Computed values

α-cristobalite SiO2(101) with 4.9 OCH3 per nm², reaction OMe* + aniline → NHPh* + MeOH, 1.63 nm² cell, gas at 10 Pa; transition-state theory on r2SCAN+rVV10 (remark: this method missed its lab check on sticking probabilities); log₁₀ of the net reaction rate per surface site (s⁻¹) at 150 °C, side reactions ignored: -17.6; log₁₀ of the net reaction rate per surface site (s⁻¹) at 250 °C, side reactions ignored: -14.7; log₁₀ of the net reaction rate per surface site (s⁻¹) at 350 °C, side reactions ignored: -12.7; log₁₀ of the net reaction rate per surface site (s⁻¹) at 450 °C, side reactions ignored: -11.2